Simulation summary

Mo4SSeTe6 in Pm by rev-vdW-DF2 → enthalpy of formation -0.4 eV/atom